Simulation summary

1. low-density a-InGaZnO4 (ρ = 5.24 g/cm³), O atom (bonded to 1 In and 2 Zn; to 1 In and 3 Zn without the defect; 3.31 Å from the defect) at an O vacancy (charge +2; the missing O was bonded to 2 In and 2 Zn; nearest metals Zn at 2.3 Å, In at 2.5 Å, Zn at 3.1 Å, Ga at 3.3 Å and In at 3.3 Å): r2SCAN meta-GGA (remark: such values missed their lab check; a learned potential made the glass) quadrupole coupling C_Q of ¹⁷O 4.50 MHz, field-gradient asymmetry η 0.38